Simulation summary

| Compound | Space group | Method | Remark | Maximum local magnetic moment [Bohr magnetons] | Js [T] | Energetic preference for ferromagnetism over the lowest-lying alternative ordering [meV per magnetic atom] |
|---|---|---|---|---|---|---|
| LiBe₂FeO₄ | R-3m, rhombohedral | r2SCAN+U | the magnetic order is undecided | 3.97 | 0.90 | 0.0 |
| HeCoF₃ | P4/mbm, tetragonal | r2SCAN+U | - | 3.09 | 0.00 | -215 |
| RbCr(C₂O₄)₂·2H₂O | C2/m, monoclinic | r²SCAN | - | 2.41 | 0.00 | 0.0 |
| Ca₃NiO₄ | Pm-3m, cubic | GGA-PBE | - | 1.40 | 0.00 | -214 |